Relaxed structures from a DFT study of interstitial H near the interface of HfO2 on Ga-terminated GaAs(001)

They can include metastable forms and reference structures, such as a clean host or a free molecule. Learned potentials proposed many of the starting structures, and made any amorphous part.

A periodic cell (As40Ga48H3Hf38O87, charge +1), relaxed in r2SCAN:
216
Lattice="11.3358 0 0 0 11.3358 0 0.2078 -0.655 27.7449" pbc="T T T"
Ga 5.511 8.309 0.232
Ga 3.378 10.865 0.203
Ga 8.469 0.096 0.437
Ga 5.916 2.792 0.442
Ga 11.088 3.03 0.381
Ga 2.514 5.554 0.471
Ga 0.424 8.178 0.586
Ga 8.729 5.571 0.791
As 4.395 1.293 1.624
As 7.191 9.682 1.619
As 10.021 1.347 1.809
As 4.232 6.872 1.756
As 1.708 9.826 1.774
As 1.366 4.053 1.902
As 7.193 4.169 1.969
As 10.161 7.033 2.018
Ga 0.194 11.234 3.146
Ga 5.82 11.183 3.097
Ga 2.96 2.656 3.156
Ga 8.63 8.47 3.241
Ga 8.614 2.693 3.31
Ga 5.719 5.605 3.254
Ga 2.937 8.334 3.256
Ga 0.129 5.537 3.408
As 7.181 1.245 4.621
As 1.557 1.284 4.615
As 4.336 4.117 4.608
As 7.191 7.01 4.619
As 4.388 9.799 4.58
As 10.082 9.866 4.611
As 10.001 4.117 4.723
As 1.567 6.965 4.734
Ga 5.779 2.706 6.024
Ga 5.783 8.411 6.043
Ga 2.961 11.188 6.035
Ga 8.64 -0.104 6.055
Ga 0.132 2.691 6.061
Ga 2.976 5.531 6.099
Ga 8.568 5.564 6.077
Ga 0.11 8.409 6.067
As 4.374 1.29 7.43
As 10.011 6.984 7.449
As 7.204 9.815 7.442
As 10.047 1.3 7.488
As 1.54 4.108 7.459
As 7.173 4.126 7.489
As 4.388 6.978 7.481
As 1.533 9.804 7.493
Ga 0.099 5.536 8.826
Ga 0.107 -0.12 8.925
Ga 5.79 -0.107 8.86
Ga 2.987 2.714 8.852
Ga 8.624 2.713 8.908
Ga 5.778 5.566 8.925
Ga 2.951 8.374 8.912
Ga 8.588 8.391 8.858
As 1.593 1.318 10.267
As 7.193 1.28 10.305
As 4.353 4.127 10.313
As 10.042 4.168 10.295
As 1.517 6.891 10.261
As 7.191 7.017 10.316
As 4.393 9.822 10.294
As 9.954 9.799 10.29
Ga 0.22 2.775 11.641
Ga 11.37 8.3 11.581
Ga 2.996 -0.079 11.709
Ga 5.788 2.709 11.707
Ga 8.618 5.603 11.7
Ga 8.505 -0.187 11.793
Ga 2.91 5.503 11.757
Ga 5.79 8.445 11.765
As 10.114 1.326 12.907
As 1.523 9.691 12.86
As 7.193 4.202 13.107
As 4.352 6.988 13.077
As 4.402 1.345 13.192
As 9.977 6.996 13.158
As 1.53 4.084 13.262
As 7.079 9.789 13.361
Ga 11.204 10.877 14.082
Ga 8.617 2.622 14.238
Ga 2.772 8.274 14.392
Ga 5.586 5.445 14.472
Ga 0.271 5.801 14.479
Ga 6.012 0.292 14.732
Ga 3.265 2.949 14.653
Ga 8.731 8.488 14.681
O 7.57 1.288 14.916
O 9.845 9.945 14.953
O 1.614 6.97 15.054
O 4.287 4.362 15.31
H 3.279 9.275 15.483
O 0.618 -0.158 15.753
O 9.079 2.958 16.028
O 3.144 1.983 16.182
O 5.966 6.021 16.187
O 11.131 5.412 16.259
O 8.233 7.763 16.345
O 10.881 8.084 16.498
O 5.862 0.76 16.551
O 5.494 9.039 16.717
Hf 7.861 1.453 17.009
Hf 10.504 10.168 16.956
Hf 1.698 0.889 17.065
Hf 1.36 6.951 17.119
O 3.432 7.199 17.072
O 8.789 -0.206 17.205
O 0.784 2.734 17.162
O 3.385 -0.239 17.326
Hf 10.425 3.801 17.28
Hf 4.227 5.222 17.253
Hf 6.442 7.542 17.428
O 2.199 5.111 17.646
Hf 3.752 9.183 17.705
O 1.655 8.941 17.754
Hf 9.716 7.323 17.91
Hf 4.595 1.428 18.014
O 11.395 0.254 18.206
O 4.08 3.476 18.3
O 9.246 5.3 18.28
O 6.606 2.073 18.585
O 9.211 2.322 18.552
O 5.317 6.127 18.687
O 10.301 9.145 18.756
Hf 1.969 3.544 18.89
O 0.185 6.9 18.876
O 7.894 7.835 18.882
O 2.461 1.537 19.006
O 11.26 3.866 19.205
O 4.942 8.555 19.285
O 4.943 0.22 19.523
Hf 0.888 8.969 19.66
Hf 10.58 1.14 19.838
O 2.513 7.329 20.035
O 2.699 10.086 20.05
Hf 9.608 4.715 20.17
Hf 7.641 2.133 20.304
O 8.814 0.46 20.421
Hf 4.479 6.801 20.499
O 2.254 4.579 20.619
O 0.205 10.745 20.669
O 7.688 4.146 20.796
Hf 7.928 8.094 20.821
Hf 4.838 10.032 20.766
Hf 2.292 0.449 21.116
O 0.773 1.885 21.068
O 9.697 2.765 21.09
O 9.245 6.552 21.073
O 4.981 4.831 21.241
O 6.421 6.868 21.288
O 6.747 9.713 21.277
Hf 1.422 6.387 21.481
O 0.442 8.185 21.518
O 11.117 5.093 21.556
O 9.244 9.416 21.619
O 3.497 2.197 21.741
O 6.757 1.181 21.841
O 4.357 8.361 21.946
O 4.082 -0.114 22.207
Hf 8.053 -0.367 22.267
Hf 3.416 4.093 22.267
Hf 6.652 5.056 22.333
Hf 11.242 3.141 22.449
O 3.184 6.239 22.441
Hf 11.059 9.877 22.614
O 1.576 10.796 22.768
Hf 10.016 6.33 23.069
O 9.876 0.206 23.175
O 1.634 3.875 23.24
O 7.957 6.327 23.299
Hf 4.627 1.417 23.386
O 6.315 3.17 23.391
O 0.659 6.422 23.532
O 9.883 4.253 23.581
O 10.101 8.333 23.722
Hf 4.121 7.668 23.823
O 5.517 5.673 24.008
O 0.257 2.02 24.064
O 7.644 10.287 24.09
O 3.903 3.411 24.23
O 2.936 1.12 24.525
O 6.013 8.027 24.531
O 2.262 8.316 24.515
O 4.329 9.806 24.456
Hf 2.378 10.389 24.705
O 5.923 0.801 24.846
O 11.464 10.237 24.799
Hf 10.515 0.705 25.148
Hf 7.071 2.524 25.085
Hf 1.892 2.928 25.099
O 3.321 6.16 25.236
Hf 7.364 6.579 25.242
O 9.611 6.334 25.289
Hf 6.159 9.858 25.285
O 9.023 2.114 25.424
O 7.735 4.471 25.418
Hf 1.372 6.593 25.415
Hf 9.841 4.317 25.598
O 0.585 4.594 25.604
Hf 9.889 8.779 25.625
Hf 4.709 4.75 25.68
O 7.954 8.375 26.115
O 0.51 1.772 26.462
O 9.572 10.642 26.536
O 5.798 3.068 26.586
O 11.419 7.924 26.565
O 2.467 10.612 26.627
O 3.094 3.889 26.666
O 5.855 6.253 26.675
H 8.21 1.386 27.037
O 5.115 9.275 27.181
H 8.29 5.83 27.442
O 7.487 0.881 27.465
O 1.777 6.312 27.521
O 10.028 3.684 27.579

A periodic cell (As40Ga48H3Hf38O87, charge +1), relaxed in r2SCAN:
216
Lattice="11.3358 0 0 0 11.3358 0 0.2078 -0.655 27.7449" pbc="T T T"
Ga 8.313 0.367 0.243
Ga 5.53 8.328 0.23
Ga 3.376 10.872 0.186
Ga 5.907 2.724 0.445
Ga 11.269 2.866 0.434
Ga 2.538 5.568 0.44
Ga 0.425 8.191 0.563
Ga 8.598 5.684 0.849
As 7.205 9.784 1.536
As 4.362 1.287 1.649
As 4.229 6.892 1.746
As 9.96 1.332 1.781
As 1.692 9.838 1.76
As 1.398 4.089 1.907
As 7.142 4.169 1.981
As 10.163 7.042 2.001
Ga 0.155 11.222 3.13
Ga 5.811 11.177 3.079
Ga 2.954 2.654 3.175
Ga 2.927 8.347 3.244
Ga 8.604 8.527 3.177
Ga 8.613 2.726 3.305
Ga 5.685 5.625 3.266
Ga 0.108 5.544 3.411
As 1.517 1.288 4.6
As 7.171 1.259 4.599
As 4.321 4.125 4.62
As 7.181 7.045 4.588
As 4.375 9.809 4.573
As 10.059 9.863 4.604
As 9.992 4.13 4.73
As 1.556 6.975 4.722
Ga 2.94 -0.138 6.02
Ga 8.621 -0.091 6.043
Ga 5.776 2.712 6.019
Ga 5.768 8.423 6.035
Ga 0.117 2.696 6.066
Ga 2.957 5.541 6.101
Ga 8.549 5.594 6.061
Ga 0.096 8.413 6.061
As 4.357 1.298 7.417
As 9.996 6.995 7.445
As 7.188 9.827 7.436
As 10.028 1.306 7.485
As 1.524 4.116 7.46
As 7.163 4.143 7.478
As 4.377 6.989 7.475
As 1.518 9.813 7.484
Ga 2.977 2.722 8.848
Ga 0.081 5.544 8.825
Ga 0.092 -0.113 8.922
Ga 5.772 -0.097 8.854
Ga 8.61 2.726 8.903
Ga 5.766 5.576 8.92
Ga 2.936 8.384 8.908
Ga 8.573 8.404 8.855
As 1.581 1.326 10.262
As 7.177 1.292 10.3
As 4.342 4.136 10.307
As 10.029 4.175 10.297
As 1.502 6.899 10.256
As 7.181 7.024 10.314
As 4.379 9.831 10.29
As 9.94 9.808 10.289
Ga 0.21 2.782 11.641
Ga 11.354 8.306 11.582
Ga 2.981 -0.072 11.709
Ga 5.776 2.723 11.707
Ga 8.607 5.611 11.706
Ga 8.488 -0.177 11.79
Ga 2.896 5.51 11.752
Ga 5.776 8.45 11.76
As 10.1 1.335 12.905
As 1.509 9.696 12.859
As 7.179 4.214 13.115
As 4.336 6.994 13.069
As 4.39 1.357 13.189
As 9.965 7.005 13.167
As 1.522 4.093 13.262
As 7.063 9.793 13.358
Ga 11.184 10.877 14.076
Ga 8.604 2.628 14.241
Ga 2.769 8.289 14.395
Ga 5.574 5.468 14.481
Ga 0.266 5.812 14.486
Ga 6 0.302 14.724
Ga 3.261 2.962 14.656
Ga 8.708 8.492 14.695
O 7.568 1.282 14.914
O 9.828 9.946 14.954
O 1.619 6.973 15.062
O 4.286 4.372 15.318
H 3.297 9.269 15.482
O 0.601 -0.159 15.745
O 9.063 2.96 16.034
O 3.134 1.987 16.178
O 5.941 6.061 16.193
O 11.119 5.414 16.261
O 8.214 7.787 16.369
O 5.849 0.774 16.54
O 10.872 8.084 16.5
O 5.468 9.075 16.79
Hf 1.689 0.883 17.05
Hf 7.85 1.45 17.01
Hf 10.493 10.166 16.954
Hf 1.363 6.964 17.123
O 3.433 7.223 17.128
O 8.778 -0.206 17.207
O 0.776 2.733 17.151
O 3.37 -0.243 17.305
Hf 10.417 3.801 17.279
Hf 4.225 5.234 17.262
Hf 6.415 7.563 17.468
O 2.193 5.113 17.625
O 1.641 8.957 17.76
Hf 3.738 9.206 17.808
Hf 9.706 7.324 17.914
Hf 4.583 1.414 18.009
O 11.387 0.258 18.198
O 4.075 3.473 18.29
O 9.246 5.298 18.29
O 6.592 2.052 18.598
O 9.199 2.316 18.56
O 5.323 6.098 18.711
O 10.292 9.146 18.756
Hf 1.969 3.537 18.86
O 0.187 6.909 18.878
O 7.891 7.826 18.905
O 2.465 1.529 18.993
O 11.262 3.859 19.198
O 4.992 8.516 19.334
O 4.932 0.151 19.483
Hf 0.873 8.96 19.661
Hf 10.586 1.125 19.843
O 2.534 7.324 20.038
O 2.72 10.064 20.028
Hf 9.616 4.709 20.177
Hf 7.648 2.124 20.299
O 8.816 0.451 20.43
Hf 4.512 6.772 20.534
O 2.262 4.575 20.59
O 0.208 10.73 20.662
O 7.707 4.122 20.827
Hf 7.915 8.072 20.845
Hf 4.859 10.015 20.803
Hf 2.333 0.445 21.107
O 0.797 1.867 21.062
O 9.724 2.751 21.083
O 9.258 6.553 21.072
O 5.024 4.771 21.289
O 6.439 6.82 21.341
O 6.758 9.703 21.318
O 11.142 5.096 21.535
Hf 1.446 6.386 21.474
O 0.44 8.168 21.523
O 9.244 9.404 21.634
O 3.512 2.179 21.714
O 6.74 1.183 21.842
O 4.368 8.347 21.963
O 4.12 -0.105 22.218
Hf 3.401 4.068 22.231
Hf 8.068 -0.367 22.279
Hf 11.275 3.136 22.422
Hf 6.677 4.974 22.405
O 3.215 6.219 22.426
Hf 11.077 9.872 22.611
O 1.604 10.785 22.744
Hf 10.035 6.358 23.05
O 9.907 0.209 23.152
O 1.641 3.9 23.242
O 7.982 6.268 23.318
Hf 4.725 1.461 23.381
O 9.886 4.265 23.517
O 0.673 6.408 23.532
O 6.372 3.082 23.573
O 10.108 8.336 23.73
Hf 4.148 7.648 23.843
O 0.299 2.031 24.049
O 5.565 5.653 24.04
O 7.685 10.299 24.111
O 3.92 3.416 24.194
O 2.975 1.13 24.512
O 6.052 8.013 24.523
O 2.278 8.306 24.519
O 4.346 9.762 24.452
Hf 2.419 10.399 24.679
O 11.497 10.236 24.774
O 5.895 0.726 24.867
Hf 10.544 0.707 25.114
Hf 1.94 2.914 25.077
O 3.333 6.135 25.224
O 9.141 2.182 25.33
Hf 7.121 2.378 25.322
O 9.616 6.301 25.278
Hf 7.389 6.547 25.265
Hf 6.174 9.85 25.288
Hf 1.391 6.595 25.407
Hf 9.864 4.276 25.483
O 7.764 4.417 25.536
O 0.566 4.576 25.64
Hf 9.888 8.808 25.626
Hf 4.747 4.714 25.675
O 7.974 8.361 26.121
O 0.559 1.754 26.462
O 9.569 10.692 26.469
O 5.728 3.089 26.647
O 3.086 3.884 26.646
O 11.414 7.93 26.551
O 2.472 10.622 26.606
O 5.853 6.259 26.68
O 5.104 9.279 27.168
O 7.401 1.045 27.264
H 8.224 5.935 27.477
O 1.783 6.323 27.511
H 9.19 2.85 27.612
O 9.877 3.541 27.632

A periodic cell (As40Ga48H3Hf38O87, net moment 1 μB), relaxed in r2SCAN:
216
Lattice="11.3358 0 0 0 11.3358 0 0.2078 -0.655 27.7449" pbc="T T T"
Ga 8.084 0.173 0.054
Ga 3.353 10.837 0.189
Ga 5.466 8.269 0.289
Ga 11.013 2.963 0.388
Ga 5.852 2.944 0.479
Ga 2.463 5.516 0.468
Ga 0.414 8.177 0.594
Ga 8.687 5.589 0.773
As 4.408 1.291 1.585
As 7.164 9.633 1.609
As 9.818 1.239 1.67
As 4.159 6.837 1.779
As 1.668 9.843 1.78
As 1.308 4.008 1.888
As 7.15 4.246 2.038
As 10.143 7.017 2.015
Ga 2.931 2.62 3.124
Ga 5.809 11.138 3.062
Ga 0.068 11.248 3.074
Ga 8.569 8.432 3.235
Ga 8.584 2.655 3.255
Ga 5.649 5.635 3.313
Ga 2.885 8.332 3.257
Ga 0.096 5.509 3.399
As 7.141 1.232 4.6
As 1.488 1.26 4.569
As 4.283 4.09 4.613
As 4.35 9.793 4.573
As 10.032 9.843 4.593
As 9.955 4.087 4.702
As 1.523 6.949 4.733
As 7.152 7 4.667
Ga 8.604 -0.113 6.034
Ga 0.099 2.678 6.038
Ga 5.742 2.683 6.011
Ga 2.901 11.174 6.004
Ga 2.935 5.517 6.098
Ga 8.529 5.527 6.078
Ga 0.065 8.4 6.054
Ga 5.743 8.419 6.054
As 4.325 1.272 7.414
As 9.973 6.967 7.441
As 7.172 9.82 7.447
As 10.017 1.288 7.477
As 1.498 4.095 7.456
As 7.135 4.097 7.495
As 4.354 6.968 7.482
As 1.494 9.79 7.488
Ga 2.956 2.705 8.841
Ga 0.065 5.529 8.822
Ga 8.557 8.383 8.85
Ga 0.075 -0.128 8.918
Ga 5.751 -0.107 8.856
Ga 8.598 2.696 8.906
Ga 5.75 5.556 8.921
Ga 2.917 8.367 8.909
As 1.567 1.31 10.265
As 7.163 1.273 10.309
As 4.324 4.116 10.309
As 10.015 4.159 10.297
As 1.486 6.881 10.26
As 7.169 7.008 10.316
As 4.365 9.816 10.294
As 9.925 9.79 10.288
Ga 0.202 2.773 11.642
Ga 11.344 8.295 11.581
Ga 2.974 -0.082 11.711
Ga 5.767 2.711 11.71
Ga 8.6 5.6 11.706
Ga 8.478 -0.194 11.793
Ga 2.886 5.496 11.753
Ga 5.77 8.441 11.762
As 10.092 1.323 12.903
As 1.502 9.684 12.857
As 7.172 4.205 13.117
As 4.331 6.983 13.067
As 4.386 1.347 13.198
As 9.96 6.995 13.17
As 1.513 4.084 13.269
As 7.057 9.784 13.368
Ga 11.189 10.877 14.079
Ga 8.605 2.625 14.241
Ga 2.77 8.285 14.392
Ga 5.575 5.468 14.484
Ga 0.266 5.811 14.493
Ga 6.002 0.3 14.74
Ga 3.264 2.966 14.659
Ga 8.714 8.492 14.696
O 7.57 1.281 14.919
O 9.834 9.946 14.955
O 1.626 6.966 15.062
O 4.287 4.377 15.322
H 3.305 9.27 15.471
O 0.616 -0.154 15.741
O 9.072 2.966 16.028
O 3.151 1.988 16.179
O 5.951 6.063 16.195
O 11.123 5.42 16.269
O 8.225 7.783 16.366
O 10.888 8.089 16.493
O 5.863 0.773 16.555
O 5.478 9.075 16.793
Hf 7.867 1.454 17.016
Hf 10.511 10.167 16.957
Hf 1.707 0.888 17.052
Hf 1.375 6.965 17.126
O 3.444 7.226 17.125
O 8.795 -0.204 17.205
O 0.788 2.733 17.152
O 3.39 -0.24 17.314
Hf 10.429 3.797 17.287
Hf 4.236 5.239 17.271
Hf 6.427 7.565 17.474
O 2.206 5.115 17.634
O 1.655 8.959 17.757
Hf 3.747 9.207 17.817
Hf 9.723 7.321 17.906
Hf 4.6 1.424 18.024
O 11.408 0.255 18.196
O 4.095 3.48 18.295
O 9.259 5.3 18.295
O 9.23 2.322 18.545
O 6.617 2.059 18.603
O 5.335 6.113 18.713
O 10.307 9.145 18.753
Hf 1.984 3.547 18.884
O 0.2 6.912 18.871
O 7.912 7.821 18.9
O 2.486 1.539 18.988
O 11.283 3.876 19.197
O 5.004 8.532 19.336
O 4.936 0.188 19.516
Hf 0.894 8.967 19.665
Hf 10.611 1.13 19.842
O 2.553 7.331 20.043
O 2.741 10.072 20.026
Hf 9.636 4.719 20.186
Hf 7.674 2.134 20.311
O 8.839 0.457 20.41
Hf 4.523 6.789 20.55
O 2.299 4.582 20.603
O 0.233 10.739 20.658
O 7.727 4.136 20.836
Hf 7.95 8.081 20.842
Hf 4.883 10.027 20.812
O 0.825 1.884 21.043
Hf 2.356 0.455 21.115
O 9.745 2.757 21.075
O 9.27 6.547 21.094
O 5.04 4.802 21.274
O 6.459 6.848 21.342
O 6.792 9.718 21.268
O 11.166 5.104 21.536
Hf 1.468 6.388 21.496
O 0.474 8.178 21.516
O 9.275 9.405 21.622
O 3.536 2.184 21.747
O 6.787 1.189 21.845
O 4.398 8.367 21.981
O 4.15 -0.101 22.236
Hf 8.094 -0.366 22.269
Hf 3.446 4.079 22.258
Hf 11.294 3.142 22.434
Hf 6.691 5.014 22.406
O 3.242 6.236 22.439
Hf 11.104 9.875 22.613
O 1.635 10.793 22.74
O 9.922 0.197 23.134
Hf 10.051 6.332 23.081
O 1.663 3.915 23.227
O 7.992 6.296 23.349
Hf 4.718 1.444 23.432
O 6.35 3.126 23.501
O 9.934 4.264 23.538
O 0.7 6.431 23.529
O 10.136 8.335 23.721
Hf 4.171 7.678 23.87
O 0.372 1.987 24.003
O 5.547 5.667 24.034
O 7.635 10.281 24.067
O 3.918 3.424 24.221
O 3.006 1.127 24.543
O 2.292 8.327 24.512
O 4.379 9.796 24.499
O 6.056 8.006 24.602
Hf 2.434 10.404 24.696
O 0.187 10.246 24.756
O 5.957 0.791 24.932
Hf 10.559 0.73 25.107
Hf 1.935 2.934 25.085
O 9.141 2.192 25.195
Hf 7.143 2.49 25.238
O 3.334 6.186 25.256
O 9.673 6.298 25.29
Hf 7.42 6.563 25.307
Hf 1.388 6.611 25.42
Hf 6.224 9.855 25.35
O 7.789 4.451 25.497
Hf 9.9 4.268 25.558
O 0.617 4.589 25.598
Hf 9.945 8.821 25.614
Hf 4.722 4.762 25.69
O 8.039 8.37 26.116
O 0.49 1.812 26.442
O 9.587 10.707 26.41
O 5.715 3.153 26.608
O 11.454 7.957 26.568
O 2.441 10.622 26.62
O 3.077 3.891 26.658
O 5.871 6.239 26.707
O 5.018 9.179 27.199
O 7.648 1.512 27.323
H 8.254 5.912 27.478
O 1.751 6.296 27.528
H 8.41 2.074 27.569
O 9.912 3.617 27.57

A periodic cell (As40Ga48H3Hf38O87, net moment 1 μB), relaxed in r2SCAN:
216
Lattice="11.3358 0 0 0 11.3358 0 0.2078 -0.655 27.7449" pbc="T T T"
Ga 5.892 2.191 0.029
Ga 8.229 0.02 0.206
Ga 3.293 10.778 0.222
Ga 5.417 8.241 0.26
Ga 11.022 2.99 0.385
Ga 2.51 5.488 0.467
Ga 0.427 8.132 0.594
H 7.253 2.773 0.68
Ga 8.725 5.581 0.801
As 4.336 1.226 1.62
As 7.149 9.601 1.61
As 9.814 1.301 1.689
As 4.159 6.83 1.795
As 1.628 9.811 1.796
As 1.323 4.008 1.892
As 10.155 7.029 2.034
As 7.222 4.248 2.072
Ga 2.929 2.632 3.133
Ga 5.794 11.13 3.057
Ga 0.052 11.246 3.073
Ga 8.582 8.442 3.236
Ga 8.595 2.683 3.313
Ga 5.646 5.614 3.293
Ga 2.882 8.328 3.268
Ga 0.109 5.51 3.403
As 7.137 1.225 4.601
As 1.486 1.256 4.567
As 4.291 4.085 4.62
As 7.159 6.995 4.648
As 4.354 9.785 4.58
As 10.025 9.855 4.606
As 9.989 4.094 4.737
As 1.527 6.947 4.746
Ga 8.595 -0.107 6.046
Ga 5.747 2.679 6.016
Ga 2.904 11.175 6.003
Ga 0.121 2.673 6.059
Ga 2.944 5.516 6.104
Ga 8.54 5.539 6.079
Ga 0.066 8.404 6.058
Ga 5.749 8.413 6.054
As 4.323 1.275 7.417
As 9.973 6.977 7.448
As 10.016 1.293 7.485
As 1.511 4.098 7.471
As 7.138 4.107 7.49
As 4.357 6.971 7.487
As 1.494 9.796 7.489
As 7.169 9.819 7.454
Ga 0.067 5.535 8.825
Ga 0.074 -0.122 8.922
Ga 5.747 -0.103 8.859
Ga 2.963 2.708 8.853
Ga 8.598 2.708 8.908
Ga 5.753 5.56 8.924
Ga 2.918 8.373 8.91
Ga 8.556 8.389 8.858
As 1.565 1.317 10.269
As 7.158 1.284 10.307
As 4.327 4.125 10.315
As 10.013 4.169 10.301
As 1.484 6.891 10.262
As 7.166 7.013 10.321
As 4.359 9.824 10.298
As 9.922 9.799 10.291
Ga 0.199 2.783 11.644
Ga 11.34 8.304 11.584
Ga 2.967 -0.074 11.717
Ga 5.766 2.722 11.715
Ga 8.596 5.608 11.713
Ga 8.474 -0.182 11.791
Ga 2.883 5.506 11.755
Ga 5.764 8.448 11.762
As 10.086 1.336 12.902
As 1.492 9.695 12.864
As 7.167 4.217 13.125
As 4.324 6.995 13.068
As 4.377 1.362 13.198
As 9.953 7.009 13.172
As 1.506 4.098 13.27
As 7.049 9.796 13.362
Ga 11.173 10.886 14.081
Ga 8.6 2.634 14.245
Ga 2.764 8.296 14.395
Ga 5.567 5.484 14.489
Ga 0.257 5.824 14.495
Ga 5.998 0.315 14.73
Ga 3.257 2.985 14.661
Ga 8.701 8.507 14.697
O 7.573 1.283 14.92
O 9.813 9.966 14.96
O 1.618 6.977 15.064
O 4.279 4.394 15.326
H 3.302 9.283 15.467
O 0.592 -0.134 15.743
O 9.06 2.978 16.034
O 3.134 2.016 16.183
O 5.932 6.088 16.198
O 11.103 5.441 16.27
O 8.206 7.797 16.363
O 5.845 0.805 16.539
O 10.873 8.111 16.49
O 5.459 9.105 16.804
Hf 1.678 0.917 17.049
Hf 7.848 1.47 17.02
Hf 10.49 10.188 16.963
O 0.775 2.764 17.148
Hf 1.362 6.987 17.128
O 3.427 7.253 17.136
O 8.77 -0.19 17.215
O 3.358 -0.214 17.283
Hf 10.413 3.818 17.29
Hf 4.22 5.262 17.277
Hf 6.402 7.59 17.479
O 2.19 5.137 17.641
O 1.632 8.98 17.756
Hf 3.723 9.247 17.825
Hf 9.705 7.334 17.895
Hf 4.578 1.438 18.004
O 11.378 0.286 18.196
O 4.077 3.499 18.3
O 9.253 5.318 18.298
O 6.594 2.073 18.606
O 9.206 2.341 18.553
O 5.317 6.135 18.714
O 10.287 9.159 18.756
Hf 1.976 3.568 18.891
O 0.182 6.928 18.87
O 7.902 7.842 18.892
O 2.461 1.551 18.985
O 11.268 3.877 19.205
O 4.98 8.543 19.336
O 4.938 0.139 19.438
Hf 0.873 8.976 19.668
Hf 10.588 1.169 19.844
O 2.718 10.084 19.995
O 2.528 7.365 20.057
Hf 9.634 4.744 20.194
Hf 7.653 2.167 20.312
O 8.829 0.493 20.436
O 2.279 4.624 20.6
Hf 4.498 6.824 20.554
O 0.228 10.768 20.658
O 7.716 4.181 20.799
Hf 7.966 8.117 20.831
Hf 4.881 10.036 20.793
Hf 2.3 0.45 21.091
O 0.794 1.905 21.058
O 9.721 2.79 21.096
O 9.262 6.567 21.105
O 5.027 4.859 21.261
O 6.453 6.909 21.308
O 6.788 9.741 21.258
Hf 1.455 6.417 21.518
O 0.451 8.201 21.526
O 11.154 5.118 21.566
O 9.27 9.453 21.623
O 3.51 2.227 21.676
O 6.742 1.187 21.813
O 4.409 8.39 22.004
O 4.083 -0.083 22.166
Hf 3.442 4.115 22.24
Hf 8.068 -0.349 22.289
Hf 6.701 5.104 22.363
Hf 11.271 3.152 22.463
O 3.229 6.262 22.451
Hf 11.081 9.903 22.629
O 1.617 10.79 22.747
Hf 10.047 6.345 23.102
O 9.886 0.22 23.186
O 1.665 3.898 23.228
Hf 4.656 1.456 23.327
O 6.394 3.23 23.346
O 7.989 6.379 23.352
O 9.912 4.265 23.577
O 0.702 6.454 23.552
O 10.135 8.348 23.718
Hf 4.216 7.703 23.907
O 0.331 1.998 24.041
O 5.564 5.72 24.03
O 7.646 10.22 24.067
O 3.949 3.425 24.181
O 2.989 1.139 24.506
O 4.385 9.882 24.483
O 2.347 8.324 24.572
O 6.005 0.837 24.669
O 6.032 8.066 24.744
Hf 2.431 10.412 24.71
O 11.517 10.249 24.771
Hf 7.171 2.539 25.019
Hf 1.933 2.93 25.082
Hf 10.553 0.719 25.173
O 9.115 2.165 25.346
O 3.385 6.137 25.258
O 9.676 6.323 25.298
Hf 7.401 6.616 25.314
O 7.756 4.476 25.437
Hf 1.444 6.585 25.429
Hf 6.213 10.029 25.375
Hf 9.885 4.311 25.607
O 0.631 4.58 25.595
Hf 9.972 8.78 25.632
Hf 4.783 4.709 25.679
O 8.094 8.354 26.196
O 0.518 1.796 26.463
O 5.807 2.907 26.479
O 9.64 10.643 26.5
O 11.499 7.921 26.566
O 2.448 10.665 26.628
O 3.149 3.862 26.657
O 5.888 6.167 26.734
O 6.917 -0.032 26.994
O 4.909 9.106 27.21
H 8.304 5.848 27.451
O 1.786 6.266 27.536
O 10.041 3.716 27.591
